Simulation summary

Task: estimate the rev-vdW-DF2 result for the band of the O-H stretch of hydrogen-bonded OH bonded to Si (the higher in wavenumber of 2 such; one mode per cell) at the reacting site after the step O-Ru(EtCp)* + N2H4 → O-Ru(NHNH2)* + EtCpH (earlier: Ru(EtCp)(dmpd) binds at O-H and loses dmpd as Hdmpd; dmpd = 2,4-dimethylpentadienyl) on α-cristobalite SiO2(101) slab bearing 4.9 single silanols (≡Si-OH) per square nanometer of surface (computational cell 1.6 nm² in area) (remark: such values missed their lab check in r2SCAN+rVV10; the product may have lower forms).
Answer: harmonic wavenumber 3337 cm-1

Task: estimate the rev-vdW-DF2 result for the band of the C-C stretch of CH3 bonded to C (mixed with the skeletal bend at SiH2 bonded to N and O; bend of OH bonded to Ga and In; the 3rd highest in wavenumber of 3 such; one mode per cell) at the reacting site before the step O-H* + O-SiH2(NHtBu)* → (O)2SiH2* + tBuNH2 (earlier: SiH2(NHtBu)2 binds at O-H and loses NHtBu as tBuNH2) on amorphous InGaZnO4 slab bearing 6.9 OH per square nanometer of surface (computational cell 1.2 nm² in area) (remark: such values missed their lab check in r2SCAN+rVV10; one small patch, and a learned potential made the glass).
Answer: harmonic wavenumber 724 cm-1